compound  space group  system  theory  remark  result
Ag$_{2}$ZnScF$_{7}$  Imm2  conduction electrons  r2SCAN with spin–orbit coupling  -  Seebeck coefficient at 600 K and a carrier concentration of 1e+18 cm⁻³ -515 uV/K; Seebeck coefficient at 600 K and a carrier concentration of 1e+19 cm⁻³ -318 uV/K; Seebeck coefficient at 600 K and a carrier concentration of 1e+20 cm⁻³ -140 uV/K
Ba$_{8}$Bi$_{4}$OF$_{2}$  I4/mmm  p-type conduction  r2SCAN with spin–orbit coupling  The undoped crystal's own electrons and holes change the coefficient by 10 μV/K or more up to 10¹⁹ per cm³ at 300 K, up to 10¹⁹ at 600 K and up to 10²⁰ at 900 K, and the second set's often at heavier doping and lower temperature too. Those values hang on the gap, and on giving electrons and holes the same relaxation time. r2SCAN usually makes a gap too narrow. HSE06 gives these bands a gap of 0.38 eV  Seebeck coefficient at 600 K and a carrier concentration of 1e+18 cm⁻³ 62 uV/K; Seebeck coefficient at 600 K and a carrier concentration of 1e+19 cm⁻³ 91 uV/K; Seebeck coefficient at 600 K and a carrier concentration of 1e+20 cm⁻³ 90 uV/K
AlTe  P63/mmc  holes  HSE06 with spin–orbit coupling  -  Seebeck coefficient at 600 K and a carrier concentration of 1e+18 cm⁻³ 504 uV/K; Seebeck coefficient at 600 K and a carrier concentration of 1e+19 cm⁻³ 308 uV/K; Seebeck coefficient at 600 K and a carrier concentration of 1e+20 cm⁻³ 130 uV/K
LaY$_{3}$S$_{6}$  P2$_{1}$/m  conduction electrons  HSE06 with spin–orbit coupling  -  Seebeck coefficient at 600 K and a carrier concentration of 1e+18 cm⁻³ -541 uV/K; Seebeck coefficient at 600 K and a carrier concentration of 1e+19 cm⁻³ -344 uV/K; Seebeck coefficient at 600 K and a carrier concentration of 1e+20 cm⁻³ -158 uV/K; Seebeck coefficient at 600 K and a carrier concentration of 1e+21 cm⁻³ -36 uV/K
ThRh$_{2}$  P6$_{3}$/mmc  p-type conduction  HSE06 with spin–orbit coupling  -  Seebeck coefficient at 600 K and a carrier concentration of 1e+18 cm⁻³ 9 uV/K; Seebeck coefficient at 600 K and a carrier concentration of 1e+19 cm⁻³ 9 uV/K; Seebeck coefficient at 600 K and a carrier concentration of 1e+20 cm⁻³ 11 uV/K; Seebeck coefficient at 600 K and a carrier concentration of 1e+21 cm⁻³ 26 uV/K
RbBO$_{2}$  R-3c  conduction electrons  HSE06 with spin–orbit coupling  -  Seebeck coefficient at 600 K and a carrier concentration of 1e+18 cm⁻³ -503 uV/K; Seebeck coefficient at 600 K and a carrier concentration of 1e+19 cm⁻³ -307 uV/K; Seebeck coefficient at 600 K and a carrier concentration of 1e+20 cm⁻³ -130 uV/K
ZnGaSnSb$_{3}$  Imm2  p-type conduction  r2SCAN with spin–orbit coupling  The undoped crystal's own electrons and holes change the coefficient by 10 μV/K or more up to 10¹⁹ per cm³ at 300 K, up to 10²⁰ at 600 K and up to 10²⁰ at 900 K, and the second set's often at heavier doping and lower temperature too. Those values, of which some even have their sign reversed, hang on the gap, and on giving electrons and holes the same relaxation time. r2SCAN can close a real gap  Seebeck coefficient at 600 K and a carrier concentration of 1e+18 cm⁻³ -101 uV/K; Seebeck coefficient at 600 K and a carrier concentration of 1e+19 cm⁻³ -40 uV/K; Seebeck coefficient at 600 K and a carrier concentration of 1e+20 cm⁻³ 121 uV/K
Ca$_{3}$ZnO$_{4}$  P4/mmm  conduction electrons  HSE06 with spin–orbit coupling  -  Seebeck coefficient at 600 K and a carrier concentration of 1e+18 cm⁻³ -466 uV/K; Seebeck coefficient at 600 K and a carrier concentration of 1e+19 cm⁻³ -272 uV/K; Seebeck coefficient at 600 K and a carrier concentration of 1e+20 cm⁻³ -106 uV/K
barylite-1O (BaBe$_{2}$Si$_{2}$O$_{7}$)  -  conduction electrons  HSE06 with spin–orbit coupling  -  Seebeck coefficient at 600 K and a carrier concentration of 1e+18 cm⁻³ -479 uV/K; Seebeck coefficient at 600 K and a carrier concentration of 1e+19 cm⁻³ -284 uV/K; Seebeck coefficient at 600 K and a carrier concentration of 1e+20 cm⁻³ -114 uV/K
cubic perovskite RbHgF$_{3}$  Pm-3m  conduction electrons  r2SCAN with spin–orbit coupling  The undoped crystal's own electrons and holes change the coefficient by 10 μV/K or more up to 10¹⁸ per cm³ at 900 K, and the second set's often at heavier doping and lower temperature too. Those values hang on the gap, and on giving electrons and holes the same relaxation time. r2SCAN usually makes a gap too narrow. HSE06 gives these bands a gap of 2.21 eV  Seebeck coefficient at 600 K and a carrier concentration of 1e+18 cm⁻³ -456 uV/K; Seebeck coefficient at 600 K and a carrier concentration of 1e+19 cm⁻³ -262 uV/K; Seebeck coefficient at 600 K and a carrier concentration of 1e+20 cm⁻³ -98 uV/K
SmN  Fm-3m  holes  hybrid DFT (HSE06)  -  Seebeck coefficient at 600 K and a carrier concentration of 1e+18 cm⁻³ 587 uV/K; Seebeck coefficient at 600 K and a carrier concentration of 1e+19 cm⁻³ 421 uV/K; Seebeck coefficient at 600 K and a carrier concentration of 1e+20 cm⁻³ 235 uV/K; Seebeck coefficient at 600 K and a carrier concentration of 1e+21 cm⁻³ 120 uV/K
BiZrO$_{4}$  P-1  conduction electrons  HSE06 with spin–orbit coupling  -  Seebeck coefficient at 600 K and a carrier concentration of 1e+18 cm⁻³ -595 uV/K; Seebeck coefficient at 600 K and a carrier concentration of 1e+19 cm⁻³ -397 uV/K; Seebeck coefficient at 600 K and a carrier concentration of 1e+20 cm⁻³ -207 uV/K; Seebeck coefficient at 600 K and a carrier concentration of 1e+21 cm⁻³ -58 uV/K